Crystal & Symmetry & System & Theory & Lowest ω$_{opt}$(Γ) (< 0 if imaginary) [1/cm] \\
\hline
cubic perovskite silver tantalate & - & -3% equibiaxial strain in (001) & LDA & -195.5 \\
omega-phase titanium & - & pressurized to 8 GPa & rev-vdW-DF2 & 135.4 \\
C40 chromium disilicide & - & pressurized to 3 GPa & r²SCAN & 212.1 \\
AsMg$_2$RbS & I$\bar{4}$m2 & - & GGA-PBE & 46.78 \\
SnGe3Si2N8 & Pm & - & PET-MAD-S 1.6 (machine-learned potential) & 89.15 \\
Au$_3$In & Pm$\bar{3}$m & - & LDA & 56.27 \\
Ge$_6$Pb$_2$Si$_3$Sn & P31m & -2.4% biaxial strain in (0001), no Poisson relaxation & PET-OMat-S (machine-learned potential) & 18.03 \\
gamma-titanium aluminide & P4/mmm & pressurized to 9 GPa & GGA-PBE & 290.3 \\
Al$_3$As$_4$B & P$\bar{4}$3m & - & GGA-PBE & 104.3 \\
tellurium-I & - & -1.5% equibiaxial strain in (10$\bar{1}$0) & GGA-PBE & 80.79 \\
AgAs$_2$AuBa$_2$ & P$\bar{6}$m2 & - & MACE-MPA-0 (machine-learned potential) & 54.90 \\
Br$_3$ClCs$_2$Pd & Amm2 & - & SevenNet-l3i5 (machine-learned potential) & 41.84 \\